Computed values

Q: What does r²SCAN give for Zr2Se (space group Cmcm) (remark: doubtful: the average over energy may be far from the value at the Fermi level itself, and can even change the other way)?
A: The near-Fermi-level density of states (DOS, window half-width ≈ 0.4 eV) is 0.559 states/eV per atom.

Q: What does AM05 give for ZrTiNbSb (space group I4/mmm, no. 139)?
A: The near-Fermi-level density of states (DOS, window half-width ≈ 0.4 eV) is 0.779 states/eV per atom.

Task: estimate the r²SCAN result for a neutral Zr vacancy defect (Vac_Zr) (site 2 of 5) in Mg3HfZr12 (space group P4/mmm, no. 123) (32-atom host supercell).
Answer: near-Fermi-level density of states (DOS, window half-width ≈ 0.4 eV) 1.067 states/eV per atom

Task: estimate the vdW-DF3-opt1 result for a neutral In-on-Rh antisite (In_Rh) in RhCu2In (space group I-4m2, no. 119) (32-atom host supercell).
Answer: near-Fermi-level density of states (DOS, window half-width ≈ 0.4 eV) 0.383 states/eV per atom

Task: estimate the HSE06 result for Sn3Sb4 (space group C2/m, no. 12).
Answer: near-Fermi-level density of states (DOS, window half-width ≈ 0.4 eV) 0.287 states/eV per atom

Task: estimate the HSE12 result for S substituting for O in Y2AuP2O (space group C2/m) (1 in 6) (remark: doubtful: the average over energy may be far from the value at the Fermi level itself, and can even change the other way).
Answer: near-Fermi-level density of states (DOS, window half-width ≈ 0.4 eV) 0.025 states/eV per atom

Q: What does r²SCAN give for Rb2PdPtO4 (space group Pm, no. 6)?
A: The near-Fermi-level density of states (DOS, window half-width ≈ 0.4 eV) is 0.696 states/eV per atom.

Task: estimate the PBEsol result for a Bi substitutional on Ti (Bi_Ti) in TiMoSi3C5 (space group P3m1, no. 156) (1-in-4 replacement).
Answer: near-Fermi-level density of states (DOS, window half-width ≈ 0.4 eV) 0.327 states/eV per atom

Q: What does PBEsol give for a neutral Ir vacancy defect (Vac_Ir) in ScFeIrRh (space group F-43m, no. 216) (32-atom host supercell)?
A: The near-Fermi-level density of states (DOS, window half-width ≈ 0.4 eV) is 0.803 states/eV per atom, the spin polarization near EF is -52.54 %, the total spin magnetic moment of the cell is 33.43 μB and the maximum spin magnetic moment on a single atom is 3.186 μB.

Task: estimate the PBEsol result for Pt substituting for Ru in Mg3Ru2Ga3 (space group P-62m) (1 in 6).
Answer: near-Fermi-level density of states (DOS, window half-width ≈ 0.4 eV) 0.465 states/eV per atom

Task: estimate the MS0 result for a Mg substitutional on Al (Mg_Al) in B2 RuAl (1-in-16 replacement).
Answer: near-Fermi-level density of states (DOS, window half-width ≈ 0.4 eV) 0.774 states/eV per atom

Q: What does r2SCAN+D3(BJ) give for Hf2ZrVSe8 (space group P2/m, no. 10)?
A: The near-Fermi-level density of states (DOS, window half-width ≈ 0.4 eV) is 0.267 states/eV per atom, the spin polarization near EF is 59.42 % and the maximum spin magnetic moment on a single atom is 1.508 μB.